DFT results

Calculations on Be on Zr's site in monoclinic ZrO2 (space group P21/c) (charge -1, spin 1/2, about C1 symmetry, nucleus: O with 3 Zr at 2.06 to 2.12 Å, 2.86 Å from the atom with the most spin) with hybrid DFT (HSE06) (remark: this charge is never the stable one) yield a ¹⁷O HFC principal value Aii (lowest in magnitude) of -1.50 MHz, an oxygen-17 hyperfine interaction tensor eigenvalue with the middle absolute value of -1.71 MHz, a ¹⁷O principal hyperfine coupling constant (largest in magnitude) of -8.34 MHz and a core correction A1c to the ¹⁷O Fermi-contact hyperfine coupling of 1.55 MHz.

With hybrid DFT (HSE06), we obtain for the Al-F pair (Al_Hf–F_O) in HfO2 (hafnium oxide) (space group Pca21) (charge +1, spin 1/2, on the O site with 3 Hf at a mean 2.10 Å, about C1 symmetry, nucleus: O with 3 Hf at 2.01 to 2.21 Å, 2.78 Å from the atom with the most spin) (remark: a lower, rearranged state exists; the electron may be partly the host's own) a ¹⁷O HFC principal value Aii (lowest in magnitude) of -0.89 MHz, an oxygen-17 hyperfine interaction tensor eigenvalue with the middle absolute value of -1.01 MHz, a ¹⁷O principal hyperfine coupling constant (largest in magnitude) of -17.4 MHz and a core correction A1c to the ¹⁷O Fermi-contact hyperfine coupling of 4.47 MHz.

Calculations on the C-Ge pair (C_Al–Ge_Al) in alpha-Al2O3 (charge +1, spin 1/2, about C3 symmetry, nucleus: O with 1 C at 1.39 Å and 3 Al at 1.97 to 2.16 Å, 1.39 Å from the atom with the most spin, mean of 3 alike) with hybrid DFT (HSE06) yield a ¹⁷O HFC principal value Aii (lowest in magnitude) of 0.23 MHz, an oxygen-17 hyperfine interaction tensor eigenvalue with the middle absolute value of -2.68 MHz, a ¹⁷O principal hyperfine coupling constant (largest in magnitude) of -42.4 MHz and a core correction A1c to the ¹⁷O Fermi-contact hyperfine coupling of 8.21 MHz.

With hybrid DFT (HSE06), we obtain for the As-Sn pair (As_Si–Sn_Si) in alpha-quartz O2Si (charge 0, spin 1/2, about C1 symmetry, nucleus: O with 1 Si at 1.63 Å and 1 As at 1.75 Å, 1.75 Å from the atom with the most spin) (remark: this charge is never the stable one) a ¹⁷O HFC principal value Aii (lowest in magnitude) of -27.9 MHz, an oxygen-17 hyperfine interaction tensor eigenvalue with the middle absolute value of -28.2 MHz, a ¹⁷O principal hyperfine coupling constant (largest in magnitude) of -57.2 MHz and a core correction A1c to the ¹⁷O Fermi-contact hyperfine coupling of 6.82 MHz.

With hybrid DFT (HSE06), we obtain for a Pt substitutional on Ti in rutile O2Ti (space group P42/mnm) (charge +2, spin 1, about C1 symmetry, nucleus: O with 3 Ti at 1.91 to 2.00 Å, 2.77 Å from the atom with the most spin, mean of 2 alike) a ¹⁷O HFC principal value Aii (lowest in magnitude) of 0.27 MHz, an oxygen-17 hyperfine interaction tensor eigenvalue with the middle absolute value of 0.32 MHz, a ¹⁷O principal hyperfine coupling constant (largest in magnitude) of -4.04 MHz and a core correction A1c to the ¹⁷O Fermi-contact hyperfine coupling of 1.14 MHz.

Calculations on C on O's site next to Si on Ga's site in beta-Ga2O3 (space group C2/m) (charge 0, spin 1/2, on the Ga site with 4 O at a mean 1.84 Å and the O site with 3 Ga at a mean 1.87 Å, about C1 symmetry, nucleus: O with 3 Ga at 1.85 to 1.94 Å, 2.97 Å from the atom with the most spin) with hybrid DFT (HSE06) yield a ¹⁷O HFC principal value Aii (lowest in magnitude) of -5.82 MHz, an oxygen-17 hyperfine interaction tensor eigenvalue with the middle absolute value of -5.86 MHz, a ¹⁷O principal hyperfine coupling constant (largest in magnitude) of -18.6 MHz and a core correction A1c to the ¹⁷O Fermi-contact hyperfine coupling of 3.29 MHz.

Calculations on a Cu substitutional on Mg in MgO (magnesium oxide) (charge 0, spin 1/2, about D4h symmetry, nucleus: O with 1 Cu at 2.03 Å and 5 Mg at 2.11 to 2.17 Å, 2.03 Å from the atom with the most spin, mean of 2 alike) with hybrid DFT (HSE06) yield a ¹⁷O HFC principal value Aii (lowest in magnitude) of -24.3 MHz, an oxygen-17 hyperfine interaction tensor eigenvalue with the middle absolute value of -24.3 MHz, a ¹⁷O principal hyperfine coupling constant (largest in magnitude) of -63.1 MHz and a core correction A1c to the ¹⁷O Fermi-contact hyperfine coupling of 9.78 MHz.

With hybrid DFT (HSE06), we obtain for As on Ge's site next to As on Ge's site in rutile GeO2 (space group P42/mnm) (charge +1, spin 1/2, about C2v symmetry, nucleus: O with 1 As at 1.88 Å and 2 Ge at 1.88 to 1.93 Å, 1.88 Å from the atom with the most spin, mean of 2 alike) (remark: this charge is never the stable one) a ¹⁷O HFC principal value Aii (lowest in magnitude) of -72.0 MHz, an oxygen-17 hyperfine interaction tensor eigenvalue with the middle absolute value of -72.4 MHz, a ¹⁷O principal hyperfine coupling constant (largest in magnitude) of -115 MHz and a core correction A1c to the ¹⁷O Fermi-contact hyperfine coupling of 10.2 MHz.

Calculations on a Pt substitutional on Hf in ordered Hf0.5Zr0.5O2 (space group Pc) (polar orthorhombic phase, Hf and Zr in alternate (001) planes, charge -3, spin 1/2, about C1 symmetry, nucleus: O with 1 Pt at 2.00 Å, 2 Zr at 2.04 to 2.44 Å and 1 Hf at 2.20 Å, 2.0 Å from the atom with the most spin, mean of 2 alike) with hybrid DFT (HSE06) (remark: this charge is never the stable one) yield a ¹⁷O HFC principal value Aii (lowest in magnitude) of -2.96 MHz, an oxygen-17 hyperfine interaction tensor eigenvalue with the middle absolute value of -3.70 MHz, a ¹⁷O principal hyperfine coupling constant (largest in magnitude) of -10.2 MHz and a core correction A1c to the ¹⁷O Fermi-contact hyperfine coupling of 0.84 MHz.